{"formula": "amorphous ZrO2", "case": "reaction Zr-O + H2S → Zr-SH + H-O of one molecule with one Zr-O bond, at one 2.01 Å bond picked for a low transition state, with the attacked Zr bonded to 6 O, and the leaving O to 3 Zr at angles of 99° and 151° to the bond", "xc": "r2SCAN+rVV10", "remark": "barely checked against measurements; a learned potential made the glass; other bonds change too; probably about 0.2 eV too low, to judge by coupled cluster on molecules; the search is unsure in glasses with a metal; the highest of 2 saddles; the attacked bond doesn't fully break; a higher saddle may lie on the way", "transition-state energy (relative to the free gas and the empty glass) [eV]": 1.15}
{"formula": "3R-molybdenum(IV) sulfide", "case": "point defect Pb_Mo", "xc": "r2SCAN+rVV10", "remark": "this charge state isn't settled", "Bader charge of the Pb atom (defect charge 0) [e]": 1.15}